Cu4FePt7 (C2/m) by r²SCAN -> electric field gradient (EFG) Vzz at iron nuclei -3.35 ×10²¹ V/m², EFG asymmetry (Fe) 0.22
AlScSe5Sr2 (Cmc21) by r2SCAN+rVV10 -> ratio of bulk to shear moduli (K/G) 1.76, longitudinal sound velocity 4.23 km s⁻¹, speed of sound (transverse waves) 2.41 km s⁻¹, mean sound speed 2.68 km s⁻¹, Debye temperature TD 270 K, minimum lattice thermal conductivity κ_min 0.58 W/mK
BaIn2Nd2O7 (P42/mnm) by r²SCAN -> Bader volume averaged over Ba sites 23.5 Å3, Bader volume averaged over Nd sites 17.0 Å3, Bader volume averaged over In sites 11.2 Å3, Bader volume averaged over O sites 14.2 Å3
PbYb2 (P63/mmc) by r²SCAN -> dNN(Yb–Pb) 3.11 Å, NN Yb–Yb separation 3.47 Å
Mg2S8Sc3V (R-3m) by r²SCAN -> elastic stiffness constant C11 125 GPa, elastic stiffness constant C12 60.2 GPa, elastic stiffness constant C13 49.2 GPa, elastic stiffness constant C33 128 GPa, elastic stiffness constant C44 23.8 GPa, elastic stiffness constant C14 10.0 GPa
GaLa2Rh2 (Immm) by r²SCAN -> interband imaginary permittivity ε″ at 0.5 eV 54, interband imaginary permittivity ε″ at 0.75 eV 45, interband imaginary permittivity ε″ at 1 eV 34, interband imaginary permittivity ε″ at 1.25 eV 21, interband imaginary permittivity ε″ at 1.5 eV 20, interband imaginary permittivity ε″ at 2 eV 15
AgAuO4Pd2 (P2/m) by r²SCAN -> elastic stiffness constant C44 15.6 GPa, elastic stiffness constant C55 49.8 GPa, elastic stiffness constant C66 50.9 GPa, elastic stiffness constant C15 29.2 GPa, elastic stiffness constant C25 27.5 GPa, elastic stiffness constant C35 23.6 GPa
Cu2P4Sr (Fddd) by r²SCAN -> ħω_p 1.49 eV, root-mean-square Fermi velocity 3.57 ×10⁵ m/s, resistivity–mean free path product (ρλ) 86.9 ×10⁻¹⁶ Ω m², min. plasma freq. 1.34 eV, max. plasma freq. 1.63 eV, electrical resistivity times electron mean free path (ρ·λ) for transport along the best axis 80.2 ×10⁻¹⁶ Ω m²
Ca2Ge3Pt5 (Ibam) by r²SCAN -> free-carrier plasma energy without interband screening 2.88 eV, smallest principal value of unscreened ħω_p 2.64 eV, energy of the lowest plasmon mode 14.91 eV, −ε1/ε2 at 633 nm 0.26, total solar absorptance of an opaque surface 42 %, light transmittance τv of a 10 nm layer 32 %
Ba3O9Pa2Sr (C2) by r²SCAN -> energy above hull (E_hull) 0.0 meV per atom, atomization energy per atom 6.59 eV atom⁻¹, ρ 6.95 g cm⁻³, heat of formation with spin-orbit effects included -3.527 eV atom⁻¹
Sr2MnO4 (P21/c) by r2SCAN+U -> electron effective mass along a 1.5 m₀, electron effective mass along the b axis 6.1 m₀
Na4O5Sb (I4) by r2SCAN shifted to the HSE06 gap -> refractive index perpendicular to the c axis at 589 nm 1.20, index of refraction along c at a wavelength of 589 nm 1.67
Al3CuSc3Si2 (P-62m) by r²SCAN -> electric field gradient (EFG) Vzz at scandium nuclei 0.94 ×10²¹ V/m², EFG asymmetry (Sc) 0.02, magnitude of e²qQ/h at the Sc site 5.00 MHz, highest nuclear quadrupole resonance frequency of scandium 1.07 MHz, electric field gradient (EFG) Vzz at copper nuclei -1.58 ×10²¹ V/m², EFG asymmetry (Cu) 0.00
AgCe2O2Se2 (P-4m2) by r²SCAN -> average volume per atom 20 Å3/atom
V2RhPt (P4/mmm) by r²SCAN -> dNN(V–Pt) 2.68 Å, dNN(V–Rh) 2.68 Å
I3Li6N (I4/m) by r2SCAN shifted to the HSE06 gap -> absorption threshold for vertical transitions at α = 1 μm⁻¹ 3.77 eV, calculated absorption edge offset above Eg 0.18 eV, absorption threshold for vertical transitions at α = 10 μm⁻¹ 4.27 eV, α at 589 nm (direct transitions only) 0.00 per μm, ideal solar cell efficiency η (thickness L = 0.5 μm, direct absorption) 0.3 %
CrRaS3 (P63/mmc) by r²SCAN -> total magnetic moment per atom 0.0 Bohr magnetons per atom
InS6Tb3 (Pnnm) by r²SCAN -> elastic stiffness constant C44 43.0 GPa, elastic stiffness constant C55 41.7 GPa, elastic stiffness constant C66 39.6 GPa
Ag2Cl8LiU (P2/m) by r2SCAN+rVV10 -> average electron effective mass 17.00 m₀
Li3N4Ni4Sr3 (Immm) by r²SCAN -> maximum local spin magnetic moment μ_spin within a sphere 0.26 Bohr magnetons
LaMgIn6 (P4/mmm) by r²SCAN -> indium 5p occupation number per atom 2.0, indium 5p band centre (filled states only, Fermi level at zero) -2.86 eV
LiSr2Co2N3 (C2/c) by r²SCAN -> average volume per atom 15 Å3/atom
B2Bi4O9 (P21/c) by r2SCAN shifted to the HSE06 gap with spin–orbit coupling -> index of refraction along b at a wavelength of 589 nm 2.33, index of refraction at 589 nm for light polarized 40° from the c-axis 2.36, n(589 nm) at 41° from the a axis 2.37
PbRa3Se4 (Cmmm) by r2SCAN+rVV10 -> average electron effective mass 0.35 m₀